Within PET-MAD-S 1.6 (machine-learned potential), VTaGe4 (C2/m) (at 5 GPa) (remark: without LO-TO splitting) is found to have a top optical phonon of 283 cm⁻¹.

Ni2PdO4 (Cmmm) was studied in DFT-HSE06, where its volume equals 10.6 Å³ per atom.

TiSSe (P3m1) was studied in r2SCAN+D3(BJ), where its density of states within about 0.2 eV of the Fermi level equals 0.204 states/eV per atom.

Within DFT-PBEsol, CuAgPd (P3m1) is found to have a lowest optical phonon at the zone centre (negative if imaginary) of 78.73 cm⁻¹, a resistivity from phonons at 300 K (in the basal plane) of 3.180 μΩ cm, a resistivity from phonons at 300 K (along c) of 3.203 μΩ cm, an electron-phonon coupling constant λ of 0.131 and an electrons' mean free path at 300 K of 30.98 nm.

Within DFT-PBEsol, CuAgF6 (R-3) is found to have a volume of 13.4 Å³ per atom.

Within DFT-PBEsol, ordered SrCuSi0.5Ge0.5 (P-6m2) (remark: without LO-TO splitting) is found to have a top optical phonon of 297 cm⁻¹.

Within r2SCAN+rVV10, Mn4GaAl (Cmmm) is found to have a volume of 11.3 Å³ per atom.

Within BLYP, GaSr2Ba (P4/mmm) is found to have a density of states within about 0.2 eV of the Fermi level of 1.309 states/eV per atom and a mean Fermi velocity of 2.520 10⁵ m/s.

MgLa2Ag (Fm-3m) was studied in PBEsol+SOC, where its volume equals 28.1 Å³ per atom.

Within DFT-PBEsol, Ag3AlGa2O6 (C2/m) (-1% uniaxial strain along [001]) (remark: doubtful) is found to have a mean electronic relative permittivity of 6.200 and a long-wavelength refractive index (mean over directions) of 2.490.

Within DFT-HSE06, AgPd3 (C2/m) is found to have a volume of 15.5 Å³ per atom.

BeHg3TeS3 (R3m) was studied in SOGGA, where its volume equals 23.8 Å³ per atom.

HfMnF6 (R-3) was studied in PBEsol+SOC, where its net moment equals 0.62 μB per atom.

ScSbS2F2 (Pmn21) was studied in SCAN+rVV10, where its hole mass (harmonic mean over directions) equals 1.210 m_e.

Within DFT-PBEsol, ZnMgNi3W (I4/mmm) is found to have a bulk modulus of 164 GPa.

Within DFT-PBEsol, RbCsGeBr2Cl2 (I4mm) is found to have a hole mass (harmonic mean over directions) of 0.135 m_e, a highest zone-centre vibration of the computed cell of 202.1 cm⁻¹, a shear modulus (Hill average) of 7.55 GPa, a Young's modulus (Hill average) of 20.05 GPa, an elastic constant C11 of 43.50 GPa and an elastic constant C12 of 3.74 GPa.